Calculated properties

formula, space group, case, theory, remark, result, experiment
CrIr3, Pm-3m, -1.5% (110) biaxial strain, DFT (PBEsol), -, frequency of the lowest Γ-point optical mode (negative values denote imaginary frequencies) 122.3 1/cm, -
stannite-type Cu2HgSnSe4, -, uniaxial strain ∥ [110]: +1.5%, HISS, -, calculated E_gap 0.77 eV, "unstrained Cu2HgSnSe4 (stannite, I-42m): band gap = 0.17 eV (300 K, direct)"
BiSb3Se6, Pm, -, rVV10, -, E_form -0.29 eV atom⁻¹, -
CaSc2In3, P2/m, -, PET-OMAD-S (machine-learned potential), -, V/N 23.5 Å³/atom, -
Rb2Li2TeSe, Imma, uniaxial strain ∥ [001]: +1%, DFT (PBEsol), -, calculated E_gap 2.21 eV, -
Mg3AgAl3Ge2, P-62m, -, DFT (PBEsol), -, bulk modulus B0 72 GPa, -
Li2MgGeSe3S, P1, -, DFT (r2SCAN), -, D_calc 3.355 g/cm³; ⟨dNN⟩ 2.366 Å; cell parameter a 5.841 Å; lattice constant b 5.884 Å; unit cell dimension c 6.829 Å; average distance between S and its 4 nearest neighbours 2.401 Å, -
YZnGa3, I4mm, -, DFT (PBEsol), -, "elastic stiffness coefficient c33 152.9 GPa; elastic stiffness coefficient c44 2.06 GPa; intraband plasma frequency ωp (isotropic average) 4.064 eV; bare in-plane plasma frequency ωp,ab 4.615 eV; Drude plasma energy ħω_p along the c axis 2.635 eV; direction-averaged ρλ 25.40 10⁻¹⁶ Ω m²", -
HfAs, R3m, -, DFT (PBEsol), -, "near-Fermi-level density of states (DOS, window half-width ≈ 0.2 eV) 0.210 states/eV per atom; intraband plasma frequency ωp (isotropic average) 1.741 eV; bare in-plane plasma frequency ωp,ab 1.830 eV; Drude plasma energy ħω_p along the c axis 1.548 eV; direction-averaged ρλ 60.77 10⁻¹⁶ Ω m²; basal-plane resistivity scaling figure of merit (ρ0λ) 54.11 10⁻¹⁶ Ω m²", -
TaZn6Al, P4/mmm, -, DFT (PBEsol), -, calculated E_gap 0.00 eV, -
DyNi2O6, P-31m, -, DFT (PBEsol), -, D_calc 6.615 g/cm³; ⟨dNN⟩ 1.881 Å; cell parameter a 4.791 Å; unit cell dimension c 4.748 Å; mean distance d_avg of the 6 nearest atoms from the Ni site 1.841 Å, -
FrAlTe2, P63/mmc, -, DFT (PBEsol), -, me* 0.30 m_e, -
ZnSiN2, I-42d, +3% biaxial strain in the (110) plane, DFT-LDA, without LO-TO splitting, highest-frequency Γ mode without LO–TO splitting 844 1/cm, -
Sn7Pb, P-43m, -, revTPSS, -, "near-Fermi-level density of states (DOS, window half-width ≈ 0.4 eV) 0.113 states/eV per atom; enthalpy of mixing ΔH_mix with respect to pure Fd-3m tin and Fd-3m lead 15.00 meV atom⁻¹", -
Zr3Mo3C4, C2, -, PET-OMAD-S (machine-learned potential), -, G_Hill 105.5 GPa; E_Hill 273.4 GPa; VRH Poisson's ratio 0.295; polycrystalline longitudinal sound velocity 6.847 km/s; shear sound speed (polycrystalline) 3.689 km/s; elastic-constant Debye temperature TD 520.7 K, -
HfTiW4, F-43m, -, DFT (r2SCAN), -, D_calc 15.05 g/cm³; ⟨dNN⟩ 2.809 Å; cell parameter a 7.515 Å; average distance between W and its 6 nearest neighbours 2.657 Å, -